[r²SCAN] La3In2Ge, thin (10-10)-oriented layer, ca. 9 Å thick, in the ordered crystal's own setting, outermost In sites occupied by Al: work function Φ = 2.87 eV
[PBEsol+DMFT] MnBiO4 (I41/amd): largest local d moment surviving at long times in the paramagnet = 1.837 μB, instantaneous d-shell moment (maximum over sites) = 2.329 μB